Calculated properties

compound	space group	case	method	strain energy per atom [meV/atom]	average in-plane stress (σxx + σyy)/2 (tensile > 0) [GPa]
orthorhombic La2NiZn intermetallic	#38	+3% biaxial strain in the (001) plane	PET-OMat-S (machine-learned potential)	6.914	1.469